Calculated properties

r2SCAN ΔSCF gives the O atom (of those within 4 Å) whose 1s level changes most at an O vacancy (charge 0) in In-Ga-O in the amorphous phase (In:Ga at. ratio 1:2) (remark: not checked against measurements; a learned potential made the glass; some sites include a lasting rearrangement of the glass) a core-level O 1s binding-energy shift (relative to its element's mean in the defect-free film, mean over 9 sites) of -0.20 eV, a core-level O 1s binding-energy shift (relative to its element's mean in the defect-free film, lowest of 9 sites) of -1.09 eV, a core-level O 1s binding-energy shift (relative to its element's mean in the defect-free film, highest of 9 sites) of 0.58 eV, a scatter (1σ) of the core-level O 1s binding-energy shift (over 9 sites) of 0.48 eV, a core-level O 1s binding-energy shift (relative to its element's mean in the defect-free film, mean over the 3 sites where it's bonded to 2 In and 1 Ga) of -0.60 eV and a core-level O 1s binding-energy shift (relative to its element's mean in the defect-free film, mean over the 3 sites where it's bonded to 1 In and 2 Ga) of -0.14 eV.

r2SCAN+rVV10 predicts that a C atom (in C8H10O2Ru; bonded to 3 C and Ru; one of 2 alike) of the adsorbed product of the step Ru(dmbd)(CO)3 → Ru(dmbd)(CO)2* + CO (dmbd = 2,3-dimethylbutadiene) on β-Si₃N₄(0001) (6.0 NH₂/nm², 6.0 NH/nm²) (surface concentration Γ = 0.67 nm⁻²) (remark: the product may have lower forms) has a shortest bond length C-C of 1.42 Å, a longest bond length C-C of 1.50 Å, a bond length C-Ru of 2.20 Å and a height above the adsorbate-free surface's top heavy atom of 3.9 Å.

DFT (r2SCAN) gives a self-supporting film (orientation (111), thickness 3.11 nm) of Ir (No. 225) (thickness: 14 atomic layers, adsorbate: H (ordered, top side only), coverage: 7.8 atoms/nm²) a relaxed interlayer spacing (layers 1 and 2 from the top) of 2.192 Å, a relaxed interlayer spacing (layers 2 and 3 from the top) of 2.226 Å and a relaxed interlayer spacing (layers 3 and 4 from the top) of 2.228 Å.

PBEsol ΔSCF on r2SCAN+rVV10 geometries gives a C atom (in a molecule with no bond to the surface; bonded to 3 H and N; one of 4 alike) of intact adsorbed Hf(NEtMe)4 on a-SiO₂ (4.1 Si-CH₃/nm²) (surface concentration Γ = 0.69 nm⁻²) (remark: not checked against measurements; one small patch, and a learned potential made the glass) a core-level C 1s binding-energy shift (relative to C bonded to 3 H and N in gaseous Hf(NEtMe)4) of -0.70 eV.

rev-vdW-DF2 predicts that pseudomorphic V on bare θ-TaN(0001), ending in Ta (remark: the same calculation in r2SCAN+rVV10 missed its lab check on wetting; the program warned about an electronic state; a layer relaxed to another structure in this method) has a binding energy per atom of the first monolayer against free atoms (positive if bound) of 5.36 eV.

rev-vdW-DF2 gives the (1 1 1) face of NiSi (No. 62) (outer planes as cut: Ni/Ni/Si/Ni at depths of 0.0/0.3/1.0/1.2 Å, axes: 5.2 × 3.4 × 5.6 Å) (remark: not checked against measurements) a work function of 4.70 eV. In the lab, NiSi (Pnma) shows a work function of 4.84 eV.

hybrid DFT (HSE06) predicts that a Ga atom (bonded to 4 N at 1.92 to 1.95 Å; 1.4 Å into the Al0.25Ga0.75N from the interface at the N face (000-1) of Al0.25Ga0.75N) in a stack of SiO₂/Al₀.₂₅Ga₀.₇₅N (polar faces) (remark: one small model of the interface) has an intrinsic-atomic-orbital (IAO) charge of Ga (ground state) of 0.89 e.

PBEsol ΔSCF on r2SCAN+rVV10 geometries gives a surface Si atom (bonded to 3 Si, and to Cl of the adsorbate; 0.3 Å below the adsorbate-free surface's top heavy atom; one of 2 alike) beside reacted NbCl5 (split into Cl2Nb (on Si) and 3 × Cl (on Si)) on clean Si(100)-p(2×2) surface with asymmetric dimers (surface concentration Γ = 0.85 nm⁻²) (remark: its lab check passed, but had no case like this; other products may be lower) a core-level Si 2p3/2 binding energy (from the vacuum level of the adsorbate-free surface, calibrated to one measured line) of 105.06 eV and a core-level Si 2p3/2 binding-energy shift (relative to the substrate's own line) of 0.72 eV.

r2SCAN+rVV10 predicts that a freestanding (210)-oriented film of rocksalt MgO (Fm-3m, 16 cation layers thick) (2×1 supercell, 4 H₂O adsorbed on each surface per 39 Å² cell) (remark: the same calculation in HSE06 missed its lab check; sensitive to the arrangement of H; the k-mesh can miss a band edge) has an ionisation energy (from the bulk band edge, mean of both faces) of 4.13 eV.

transition-state theory on r2SCAN+rVV10 predicts that the reaction O-H* + hexyne → O-(hexyne·H)* (hexyne = 3-hexyne) on native oxide of molybdenum, modeled as amorphous MoO₃ with 4.1 OH per nm² (10 Pa gas pressure, 1.46 nm² cell) (remark: this method missed its lab check on sticking probabilities; a structure isn't fully relaxed; one patch of a glass that a learned potential made) has a log10 of the reverse rate constant in s⁻¹ (250 °C) of -4.4.

DFT (r2SCAN) predicts that Mg/Ti co-doped zinc-blende GaN (25% Mg and 25% Ti, as fractions of cation sites) (zero external stress, random alloy modelled by one Ga₂₄Mg₁₂Ti₁₂N₄₈ SQS) (remark: not checked against measurements) has a lattice constant a of 4.574 Å.

DFT (r2SCAN) gives the deformation-type intrinsic stacking fault (I2) on (0001) in AlN (No. 186) (3% out-of-plane compression, with work against the resulting constant stress counted in the energy, periodic array with 48 Å spacing) (remark: not checked against measurements) a calculated band gap narrowing of 0.765 eV, a valence band edge relative to the perfect crystal's of 0.095 eV and a conduction band edge relative to the perfect crystal's of -0.669 eV.

HISS gives vanadium substituting for Ga in GaInO₄Zn (No. 10) (ordered-cation model, N↑ − N↓ equivalent to 0 μB at q = +2 and 1 μB at q = +1) (remark: such values missed their lab check) an emission width at 0 K (electron capture at charge +2) of 0.59 eV.

DFT (PBEsol) predicts that polar orthorhombic (Pca21) ZrO2 with La on 3.12% of the cation sites, Y on 3.12% of the cation sites and compensating vacancies on 1.56% of the O sites (stress-free, one quasi-random Zr30LaYO63 cell, single domain, axis 1 the long one and 3 along the polarization as counted from fluorite) (remark: not checked against measurements) has an elastic constant C11 of 346 GPa, an elastic constant C22 of 348 GPa, an elastic constant C33 of 345 GPa, an elastic constant C23 of 116 GPa, an elastic constant C13 of 109 GPa and an elastic constant C12 of 138 GPa.

scalar-relativistic PBE0 gives an isolated pair of neutral Ba and Ir atoms (lowest electronic state found, relative to the separate atoms) (remark: not checked against measurements) an interaction energy (0.9 Å apart) of 531.6 eV, an interaction energy (1 Å apart) of 330.3 eV and an interaction energy (1.1 Å apart) of 205.3 eV.

r2SCAN+rVV10//rev-vdW-DF2 gives the dissociation of adsorbed CH₃CHCH into adsorbed CH₂CHCH and H on the Al/Ni-terminated NiAl(110) surface (remark: the same calculation in rev-vdW-DF2 missed its lab check) an activation barrier from the adsorbed reactant of 1.28 eV.